First-principles data

At the r²SCAN level, tetragonal zirconium dioxide (P42/nmc, #137) (tetragonal phase) shows a Bader charge of O (on the site beside 4 Zr) of -1.34 e and a Bader charge of Zr (on the site beside 8 O) of 2.69 e. According to HSE06, Ti at an interstitial site (Ti_i) in orthorhombic silicon carbodiimide nitride (Aea2, #41) (Δμi = 0 for all elements, relative to the elemental phases) (remark: a lower state may be missing; a hybrid suits this metal reservoir poorly; not checked against measurements) has a formation energy with Fermi level in mid gap of 0.69 eV, a most stable charge with Fermi level in mid gap of 0.00 e, a formation energy with Fermi level at valence band top (charge +3) of -4.99 eV, a formation energy with Fermi level at valence band top (charge +2) of -4.40 eV, a formation energy with Fermi level at valence band top (charge +1) of -2.17 eV and a formation energy with Fermi level at valence band top (charge 0) of 0.69 eV. According to optB88-vdW on rev-vdW-DF2 geometries, an ordered monolayer of the carboxylic acid C5H10O2 (R-COOH → RCOO* + ½ H2, R = butyl) on bare Al(111) surface (4.15 × 10¹⁴ molecules/cm², 2 per cell) (remark: this kind of calculation missed its lab check; such changes were mostly too negative; noisy by about 0.05 eV; a thicker slab binds a little more weakly) has a change in work function on coating of -1.59 eV. According to HSE06 ΔSCF on r2SCAN+rVV10 geometries, an F atom (bonded to B; one of 3 alike) of intact adsorbed BF3 on NH2/H-terminated Si(100)-(2×1) (one of each per dimer, all NH2 on the same side of the dimer row) (surface coverage 0.85 nm⁻²) (remark: not checked against measurements) has a core-level F 1s binding-energy shift (relative to F bonded to B in gaseous BF3) of -4.79 eV. At the r2SCAN+rVV10 level, the reaction SiH2* → SiH* + H* (decomposition of an adsorbed fragment; the group's H moves to a surface Ge atom that is bonded to its site) bridging neighbouring atoms of two dimers in one row (Ge and Ge) on otherwise clean Ge(001)-2×1 with an in-plane strain of −3.0% (2.41 nm² supercell) (remark: not checked against measurements) shows a reaction energy (to the product, at the best site found) of -0.20 eV. According to r2SCAN ΔSCF on r2SCAN+rVV10 geometries, an F atom (in F4W; bonded to W; F-W 1.84 Å) of the adsorbed product of the step WF5* → WF4* + F* (earlier: WF6 dissociates at its bond to F) on clean (-111) face of HfO2 in the monoclinic phase (surface coverage 0.76 nm⁻²) (remark: not checked against measurements; the product may have lower forms) has a core-level F 1s binding-energy shift (relative to F bonded to W in gaseous WF6) of -2.31 eV, an initial-state part of the F 1s shift (relative to F bonded to W in gaseous WF6) of -1.05 eV and a final-state (screening) part of the F 1s shift (relative to F bonded to W in gaseous WF6) of -1.26 eV. According to ωB97M-V//r2SCAN+rVV10, the reaction O-Ni(C5H5)* + NH3 → O-Ni(NH2)* + CpH (co-reactant's ligand exchange; following O-H* + NiCp2 → O-Ni(C5H5)* + CpH; the grafted Ni is bonded to one O of the surface) on α-cristobalite SiO2(101) with 4.9 single silanols per nm² (1.63 nm² cell) (remark: r2SCAN+rVV10 missed its lab check on barriers) has an activation barrier (from the adsorbed state) of 2.27 eV, a transition-state energy (relative to the separated reactants) of 1.22 eV, a reverse barrier (from the adsorbed products) of 0.58 eV and an overall barrier (largest rise from any state to a later one, desorption included) of 2.37 eV. According to ωB97X-D3(BJ), the gas-phase ligand exchange Rh(hfac)(CO)2 + SiH(CH3)3 → RhH(CO)2 + Si(CH3)3(OC(CF3)(CHC(CF3)(O))) (hfac: hexafluoroacetylacetonate) has a Rh-H distance (new bond in the first product) of 1.52 Å, a Rh-H Mayer bond order (new bond in the first product) of 0.92, a Hirshfeld charge on the Rh in the first product of 0.08 e, a Si-O distance (new bond in the second product) of 1.71 Å, a Si-O Mayer bond order (new bond in the second product) of 0.92 and a Hirshfeld charge on the Si in the second product of 0.45 e. According to PBEsol on HSE06 geometries, a substitutional Ta impurity at the Ti site (Ta_Ti) in rutile titania (charge 0, spin 1/2, about C2v symmetry, nucleus: Ti with 6 O at 1.92 to 2.00 Å, 3.56 Å from the atom with the most spin, mean of 2 alike) (remark: hardly checked against measurements for such a metal; the defect's images may have set the spin's place; the orbital term is left out, and may be large) has an axial ⁴⁷Ti hyperfine coupling b (A∥ = a + 2b) of -0.35 MHz. At the harmonic transition-state theory on optB88-vdW//rev-vdW-DF2 level, the reaction SiH3N(CH3)2* → SiH2N(CH3)2* + H* on Si-terminated tetragonal WSi2(112) precovered with 12.9 O per nm² (1.24 nm² cell) (remark: the same calculation in rev-vdW-DF2 missed its lab check on clean surfaces' barriers; the surface itself rearranges; may include a further rebuilding of the surface; any barrier to entering the layer is left out; may be too fast, as any rise to the separated fragments isn't counted) shows a log10 of the reaction probability per collision from the gas (300 °C, if the layer doesn't block it) of -4.4. At the PW6B95-D3(BJ)//ωB97X-D3(BJ) level, the reactant complex of the gas-phase protolysis WH2Cp2 + CH3CH(CH3)OH → WH(CH3CH(CH3)O)Cp2 + H2 (S = 0) (remark: not checked against measurements) shows an enthalpy at 298 K relative to the separated reactants of -30.8 kJ/mol. At the LAK on r2SCAN geometries level, an O atom (bonded to 3 In and 1 Ga; 3.56 Å from the defect) at an O vacancy holding two H (charge +2; as one H on metal and a hydroxyl; the missing O was bonded to 3 In and 1 Ga; nearest metals In at 2.1 Å, In at 2.2 Å, Ga at 2.4 Å, In at 2.4 Å and Ga at 3.7 Å) in amorphous In-Ga-Zn oxide (In:Ga:Zn = 3:2:1) (remark: such values missed their lab check; a learned potential made the glass) shows a quadrupole coupling C_Q of ¹⁷O of 4.53 MHz. At the r2SCAN+rVV10//rev-vdW-DF2 level, the reaction Al(iPr-amd)(CH3)* → Al(iPr-amd)* + CH3* on Co(0001) (iPr-amd: N,N'-diisopropylacetamidinate) (remark: this method puts whole depositions too far uphill) shows a reaction energy (each species adsorbed separately) of -0.33 eV. At the PBEsol ΔSCF on r2SCAN+rVV10 geometries level, a surface Ta atom (bonded to 6 O; 3.8 Å below the adsorbate-free surface's top heavy atom) beside the adsorbed product of the step O-H* + O-Ta(NtBu)(NEt2)2* → (O)2Ta(NtBu)(NEt2)* + HNEt2 (earlier: Ta(NtBu)(NEt2)3 binds at O-H and loses NEt2 as HNEt2) on amorphous Ta2O5 surface at a coverage of 4.7 OH per nm² (surface coverage 0.79 nm⁻²) (remark: its lab check passed, but had no case like this; one small patch, and a learned potential made the glass; the surface is metastable, as it has a lower form; the product may have lower forms; less sure for a transition metal in a compound) shows a core-level Ta 4f7/2 binding-energy shift (relative to the substrate's own line) of -0.07 eV. According to rev-vdW-DF2, the surface reaction Ir(CH2CHCH2)(CO)3(ads) + O(ads) → Ir(CO)3(ads) + CH2CH(CH2)O(ads) on Ir(211) bearing 7.7 preadsorbed O per nm² (supercell area of 1.82 nm²) (remark: this method missed its lab check on clean surfaces' barriers; an adsorbed state may be short-lived; it may split as it lands; an earlier saddle may be higher) has an activation barrier from the separately adsorbed reactants of 1.23 eV. According to r²SCAN, an O atom (bonded to 2 In and 1 Ga; 3.31 Å from the defect) at interstitial H (charge -1; as a hydroxyl; nearest metals Ga at 2.5 Å, In at 2.5 Å, In at 2.7 Å, In at 2.7 Å and In at 2.8 Å) in amorphous In-Ga-O with In:Ga = 1:1 (remark: not checked against measurements; a learned potential made the glass; it may ionize in a larger cell; metals trap two of the electrons, and in HSE06 such forms are almost never as stable as charge +1; includes a lasting rearrangement of the glass; without the cell's charged background, about 0.2 eV higher per unit of positive charge; with the core hole its sign may differ) has an initial-state O 1s binding-energy shift (relative to its element's mean in the defect-free film) of -0.04 eV and an initial-state O 1s binding-energy shift (relative to the same atom without the defect) of 0.08 eV.